compound & space group & case & functional & remark & change in the relaxed work of separation per Rh atom (its segregation energy from the crystal to the new surface, negative if it embrittles) [eV] & relative change in the relaxed work of separation (from the pure crystal's) [%] \\
\hline
cubic Ir & Fm$\bar{3}$m, No. 225 & (111) cleavage through a layer of substitutional Rh on Ir sites, Rh areal density 3.91 nm⁻², i.e. 1 per 4 in-plane primitive cells, uncharged cell, interlayer spacing 2.22 Å at the cut & PBEsol on rescaled r²SCAN geometries & the same calculation in r2SCAN missed its lab check & -0.02 & -0.2 \\